Computed values

Q: What does HSE06-D3//r²SCAN+rVV10 give for TiCl4 adsorbed on bare bixbyite-structured In2O3(111) (coverage 0.56 per nm², reacted: split into TiCl3 (on In and O) and Cl (on In), 1 Ti-Cl bond opened) (remark: not checked against measurements; other products may be lower)?
A: The reactive adsorption energy from the gas (negative if exothermic) is -3.43 eV.

Q: What does ωB97M-V/C-PCM//B3LYP-D4 give for the cleavage of the Si–N bond by aqueous F⁻ in the Si(CH3)(OH)2-NHSiH3 cluster model of SiCN (3 further explicit waters, etchant at 1 mol/L, associative path) (remark: this method missed its lab check)?
A: The reactant-complex free energy at 25 °C, referenced to the free reactants is 18.4 kJ/mol, the relative Gibbs energy of TS1 (Si-F formation, 25 °C, separated reactants taken as zero) is 58.8 kJ/mol, the Gibbs free energy of the first intermediate (adduct) relative to the separated reactants at 25 °C is 43.3 kJ/mol, the G_rel of the 2nd TS (H transfer, 25 °C, reference: reactants at infinite separation) is 75.6 kJ/mol, the Gibbs free energy of the second intermediate (adduct) relative to the separated reactants at 25 °C is 65.4 kJ/mol and the ΔG(separated reactants → product complex) at 25 °C is -0.9 kJ/mol.

Q: What does DLPNO-CCSD(T)/CBS//B3LYP-D4 plus ωB97M-V/SMD solvation give for OH⁻ attack on a Si(NH2)3-NHBH2 cluster representing SiBN with Si–N bond rupture in aqueous medium (3 further explicit waters, etchant at 1 mol/L, associative path) (remark: this method missed its lab check; the change with temperature is unreliable; ωB97M-V's Si-N barriers are far below those from measured etch rates)?
A: The base-10 logarithm of the per-bond Eyring rate in s⁻¹ at 80 °C and an etchant concentration of 1 mol L⁻¹ is 0.4.

Q: What does r²SCAN+rVV10//rev-vdW-DF2 give for Si2Cl6 on Si-terminated TiSi(210) (b < c < a setting) (remark: the same calculation in rev-vdW-DF2 missed its lab check on binding energies)?
A: The G_ads (harmonic), 10 Pa, 200 °C is 0.36 eV, the G_ads (harmonic), 10 Pa, 300 °C is 0.62 eV and the G_ads (harmonic), 10 Pa, 400 °C is 0.89 eV.

Q: What does HSE06 on r²SCAN geometries give for a Zn atom (bonded to 5 O; 3.06 Å from the defect) at interstitial H (charge -1; as a hydroxyl; nearest metals Zn at 2.3 Å, Zn at 2.4 Å, Ga at 3.0 Å, In at 3.0 Å and Zn at 3.0 Å) in low-density a-InGaZnO4 model with ρ = 5.53 g·cm⁻³ (remark: such values missed their lab check; a learned potential made the glass; metals trap two of the electrons, and in HSE06 such forms are almost never as stable as charge +1; includes a lasting rearrangement of the glass)?
A: The C_Q(⁶⁷Zn) is -26.7 MHz.

Task: estimate the RPBE//rev-vdW-DF2 result for the cyclic surface species cyclo[C(CCH2)CCCHCH] on the mixed nickel/silicon-terminated NiSi(111) face (remark: the same calculation in rev-vdW-DF2 missed its lab check).
Answer: E_f (vs. CH4(g), H2(g)) 9.74 eV

Task: estimate the scalar-relativistic ωB97M-V result for the C–Ba pair (neutral atoms, isolated) (lowest electronic state found, relative to the separate atoms) (remark: not checked against measurements).
Answer: pair interaction energy at an interatomic distance of 0.15 Å 10863.3 eV, pair interaction energy at an interatomic distance of 0.2 Å 6252.3 eV, pair interaction energy at an interatomic distance of 0.25 Å 3862.9 eV, pair interaction energy at an interatomic distance of 0.3 Å 2545.3 eV, pair interaction energy at an interatomic distance of 0.35 Å 1772.8 eV and pair interaction energy at an interatomic distance of 0.4 Å 1280.9 eV

Task: estimate the r²SCAN with a full core hole result for an O atom (of a hydroxyl; neighbours Zn at 1.99 Å (which has 5 O), In at 2.21 Å (6 O), In at 2.45 Å (6 O); H at 0.967 Å; 0.97 Å from the defect) at interstitial H (charge +1; as a hydroxyl; nearest metals Zn at 2.5 Å, Ga at 2.5 Å, In at 2.6 Å, In at 2.8 Å and In at 2.9 Å) in amorphous oxide with a metal composition of In:Ga:Zn = 3:1:2 (1 eV broadening, energy scale calibrated to ZnO's measured peak) (remark: not checked against measurements; a learned potential made the glass).
Answer: peak absorption cross section at the oxygen K edge (1st peak out of 3) 1.61 Mb, σ_abs at O K-edge peak 2 of 3 0.82 Mb and σ_peak (O K-edge XAS, peak 3 of 3) 0.47 Mb

Task: estimate the LC-ωPBE-D3(BJ)/SMD//B3LYP-D4 result for the SiF3-NHSiH3 + 2 HF reaction in water (Si–N cleavage, silicon nitride cluster model) (3 further explicit waters, etchant at 1 mol/L, its parts already together, associative path) (remark: this method missed its lab check; no saddle was found, so a constrained structure stands in for it).
Answer: G_rel of the 4th TS (Si–N bond-breaking step, 25 °C, separated reactants as reference) -18.3 kJ/mol

Q: What does r²SCAN+rVV10//rev-vdW-DF2 give for RuI2* dissociation to RuI* + I* over the Ru/Si-terminated CsCl-type RuSi(110) slab (remark: the same calculation in rev-vdW-DF2 missed its lab check)?
A: The activation energy (E_a) relative to the adsorbed reactant state is 0.55 eV.

Q: What does PBEsol + dilute-defect thermodynamics give for ZrSi2 in No. 63 (0.2 at.% excess Si) (remark: the same calculation in r2SCAN missed its lab check on diffusion in compounds)?
A: The effective activation energy of Si vacancy diffusion along the c axis at 300 °C (formation + migration) is 2.22 eV, the total effective activation energy Q_c for diffusion parallel to the c axis by the Zr antisite/vacancy defect pair at 300 °C, sum of formation and migration terms is 8.72 eV and the effective activation energy of Si interstitial diffusion along the c axis at 300 °C (formation + migration) is 3.26 eV.

Q: What does r²SCAN give for substitutional gold on the hafnium site (Au_Hf) in ZrHfO4 in No. 7 (polar orthorhombic phase, Hf and Zr in alternate (001) planes, charge -3)?
A: The q_Bader(O) for one atom 3.1 Å from the defect center is -1.32 e, the q_Bader(Zr) for one atom 3.3 Å from the defect center is 2.60 e, the q_Bader(Zr) for one atom 3.4 Å from the defect center is 2.64 e, the q_Bader(Hf) for one atom 3.4 Å from the defect center is 2.63 e, the q_Bader(Hf) for one atom 3.5 Å from the defect center is 2.61 e and the q_Bader(Zr) for one atom 3.6 Å from the defect center is 2.66 e.

Task: estimate the r²SCAN result for an unsupported (111) film with a thickness of 0.46 nm, made of W in No. 229 (5 atomic layers) (remark: this method missed its lab check on elements' work functions).
Answer: work function Φ 3.99 eV

Task: estimate the PBEsol on HSE06 geometries result for the boron-boron pair (B_Ga–B_Ga) in GaN (charge +1, spin 1/2, about C1 symmetry, nucleus: Ga with 4 N at 1.94 to 2.00 Å, 3.26 Å from the atom with the most spin).
Answer: ⁶⁹Ga quadrupolar coupling constant C_Q 7.35 MHz and Voronoi spin population of the atom -0.001 electrons

Task: estimate the rev-vdW-DF2//r²SCAN+rVV10 result for the reaction Si2H6(g) → SiH3* + SiH3* (dissociative adsorption; SiH3 goes to the Si atom and SiH3 to the C atom) at the two atoms of one dimer (bare Si and bare C) on otherwise H-covered Si(001)-2×1 (2.36 nm² cell) (remark: r2SCAN+rVV10 missed its lab check on barriers).
Answer: activation barrier from the adsorbed state 0.50 eV, TS energy vs. separated reactants 0.03 eV, activation energy of the reverse reaction 2.52 eV and energetic span δE, max(E_j − E_i) with state j after state i 0.50 eV

Q: What does r²SCAN+rVV10 give for bis(2,4-dimethylpentadienyl)ruthenium adsorbed on amorphous Si3N4 surface with 4.3 NH2 nm⁻² and 4.3 NH nm⁻² (1.16 nm² cell) (remark: one patch of a glass that a learned potential made; the slab has a lower form)?
A: The change in the surface-normal dipole moment per cell on adsorption, positive if its positive end is on the vacuum side is 0.29 e Å, the zero-point vibrational energy correction to E_ads is 0.03 eV and the entropy of adsorption in the harmonic approximation at 250 °C and 1 bar is -188 J/(mol K).

Task: estimate the r²SCAN result for polar orthorhombic (Pca21) Hf0.5Zr0.5O2 with Lu on 18.8% of the cation sites and compensating vacancies on 4.69% of the O sites (stress-free, one quasi-random Hf13Zr13Lu6O61 cell) (remark: the polar phase is strongly distorted).
Answer: ⟨ε^S⟩, static relative permittivity 24.3, ε_11^S (static, a = long axis) 21.3, ε_22^S (static) 24.7 and static relative permittivity ε_r along the polar c-axis at constant strain 26.9

Task: estimate the ωB97M-V//PBE0-D3(BJ) result for the gas-phase reaction SeEt2 → SeEt + Et.
Answer: bond dissociation enthalpy at 298 K 261.9 kJ/mol, Δ_rG (298 K, 1 bar) 204 kJ/mol, Δ_rG (500 K, 1 bar) 164 kJ/mol and Δ_rG (700 K, 1 bar) 125 kJ/mol

Task: estimate the RPA@PBEsol//r²SCAN+rVV10 result for TiCl4 on an initially clean (100) surface of MgO (coverage 0.71 per nm², intact) (remark: not checked against measurements; a bond of the surface opens).
Answer: adsorption energy (negative if bound) -1.95 eV

Q: What does transition-state theory on rev-vdW-DF2//r²SCAN+rVV10 give for MoO2Cl2 adsorbed on a full inhibitor layer of acetylacetone (enol) (bound by Hacac → C5H7O2* + ½ H2; 2.4 per nm²) on bare (111) face of platinum (1.67 nm² cell, gas at 10 Pa) (remark: not checked against measurements; with estimated vibrations)?
A: The lg θ_eq for molecular adsorption at 400 °C, with no reactions considered is -9.2.

Task: estimate the HSE06 (partly with r²SCAN force constants) + T-matrix and Boltzmann transport result for substitutional molybdenum on the tin site (Mo_Sn) in rutile SnO2 in No. 136 (charge +2, no free-carrier scattering, 1e20 defects/cm³, 300 K, relaxation-time approximation) (remark: the same calculation in r2SCAN missed its lab check on dopants that give free carriers; the defect's scattering is probably a little low; the change in the bonds probably reaches beyond the atoms calculated).
Answer: upper cutoff frequency for 50% of the cumulative phonon thermal conductivity 2.7 THz and phonon mean free path (MFP) at which cumulative κ reaches 50% of the total 66 nm

Q: What does transition-state theory on HSE06-D3(BJ)//r²SCAN+rVV10 give for the reaction O-H* + O-TaCl4* → (O)2TaCl3* + HCl (later ligand exchange; following O-H* + TaCl5 → O-TaCl4* + HCl; the grafted Ta is bonded to one O and one OH of the surface) on amorphous SiO2 surface with an OH density of 4.1 nm⁻² (1.45 nm² cell) (remark: r2SCAN+rVV10 missed its lab check on barriers; a higher saddle may lie on the way; one patch of a glass that a learned potential made; the products lie above the transition state; the saddle may be that of another motion)?
A: The log10 of k in 1/s for the activated step at a temperature of 100 °C is 7.4, the log10 of k in 1/s for the activated step at a temperature of 200 °C is 8.5, the log10 of k in 1/s for the activated step at a temperature of 300 °C is 9.3 and the log10 of k in 1/s for the activated step at a temperature of 400 °C is 9.8.

Q: What does r²SCAN-D4//ωB97X-D3(BJ) give for CHCl⁺ formation from gas-phase CHFCl (e⁻ + CHFCl → CHCl⁺ + F + 2e⁻) (remark: not checked against measurements)?
A: The thermochemical threshold at 0 K is 14.07 eV.

Task: estimate the HISS result for interstitial H in amorphous In-Ga-Zn oxide (In:Ga:Zn = 10:1:1) (177-atom sample no. 4) (remark: a learned potential made the glass; the activation energy is too high, to judge by measurements).
Answer: migration energy for long-range transport measured from the global-minimum site, charge state +1 1.60 eV